Within rev-vdW-DF2, BCl2* on B-precovered Mo(321), 23.4 B nm⁻² (supercell area of 1.11 nm²) (remark: the layer has a lower arrangement that the search missed) is found to have a shortest B-B bond length at the adsorbate/surface interface of 1.74 angstrom, a d_min(Cl–Mo), adsorbate Cl to surface Mo of 2.90 angstrom and a longest Cl-B bond length in the adsorbate of 1.86 angstrom.